Simulation summary

## Ag5Ga4 [I4/mmm], (100) surface, 9.9 Å film
r2SCAN results
E$_{vac}$ − E$_F$: 4.15 eV

## LaAg$_2$Zn intermetallic [R$\bar{3}$m, rhombohedral], (11$\bar{2}$0) surface, film thickness 6.9 Å
optPBE-vdW results
remark: doubtful: it includes the strain energy of another functional's geometry
γ$_{surf}$: 0.91 J/m^2

## In$_3$AsSSe$_2$ [Pmn2$_1$, orthorhombic], (100) surface, film thickness 10.3 Å
SevenNet-l3i5 (machine-learned potential) results
γ$_{surf}$: 0.33 J/m^2

## magnesium cadmium oxide MgCd$_3$O$_4$ [Cmmm, orthorhombic], V$_{Mg}^{×}$ center, periodic cell with 32 atoms
LDA results
calculated gap between the highest occupied and lowest unoccupied levels: 0.000 eV

## SbS$_2$ [C2/m, monoclinic], ultrathin sheet, 1 monolayer
HISS results
EA: 3.73 eV

## La4Zr3ScBi2Sb2 [C2]
HSEsol results
D(E) averaged from about 0.4 eV below to about 0.4 eV above E$_F$: 1.013 states/eV per atom

## cobalt chromium phosphide CoCrP$_2$ [P2$_1$/m, monoclinic], (001) surface, film thickness 17.3 Å
HSE06 results
calculated electronic band gap: 0.00 eV

## low quartz (SiO$_2$), Au$_{Si}$ center, dopant: Au, 8.33%
PBEsol results
total spin moment per cell: 1 μ_B
largest local magnetic moment (spin contribution): 0.203 μ_B

## Ti$_3$CuAl$_2$ intermetallic [P2/m, monoclinic], (001) surface, film thickness 13.7 Å
EAM (force field) results
γ$_{surf}$: 1.25 J/m^2

## ScNi [Pm-3m], (110) surface, 8.8 Å film
LDA results
γ$_{surf}$: 1.52 J/m^2

## TiAl$_3$ intermetallic, (111)-oriented film, ~11 Å thick
BEEF-vdW results
D(E) averaged from about 0.2 eV below to about 0.2 eV above E$_F$: 0.381 states/eV per atom

## zinc telluride ZnTe, Ga$_{Zn}$ center, dopant: Ga, 12.5%
r2SCAN results
unit cell dimension a: 6.165 Å
average of the 4 shortest interatomic distances from the doping site: 2.756 Å
change in cell volume per atom: 2.552 %

## Sc$_5$Ir$_4$Ga intermetallic [P4/mmm, tetragonal]
LDA results
remark: doubtful: it includes the strain energy of another functional's geometry
ΔH$_f$: -0.98 eV atom⁻¹

## MnAu$_6$CdAg intermetallic [Cm, monoclinic]
HSE06 results
D(E) averaged from about 0.4 eV below to about 0.4 eV above E$_F$: 0.227 states/eV per atom
spin polarization near the Fermi level: -7.18 %
largest local magnetic moment (spin contribution): 4.593 μ_B
ΔH$_{mix}$ relative to MnAu$_6$Ag$_2$ (C2/m) and MnAu$_6$Cd$_2$ (C2/m): -11.70 meV/atom

## yttrium gold oxide YAuO$_2$ [P6$_3$/mmc, hexagonal], (10$\bar{1}$0) surface, film thickness 12.2 Å
HSE06@PBE results
calculated minimum direct band gap: 3.423 eV

## manganese nickel gold nitride Mn$_4$NiAuN$_2$ [P$\bar{6}$m2, hexagonal], (11$\bar{2}$0) surface, film thickness 7.0 Å
HSE06 results
net magnetization: 1.93 Bohr magnetons per atom